We ran r²SCAN on Hf2MoFe3 [R-3m] and found that its largest spin moment within a sphere is 2.44 μB.
We ran r²SCAN on Ca2Si [P63/mmc] and found that its colour CIELAB (L*) is 77, its colour CIELAB (a*) is -3, its colour CIELAB (b*) is -1 and its colour CIELAB (C*) is 3.